Task: estimate the r2SCAN meta-GGA result for anti-K2NiF4-type Ca4Bi2O (applied [100]–[001] shear of +1.5%).
Answer: computed direct gap Eg,dir 1.477 eV

Task: estimate the GGA-PBEsol result for rhombohedral InAl3PSb3 (No. 160) (-2% strain applied along the [11-20] axis).
Answer: computed direct gap Eg,dir 0.208 eV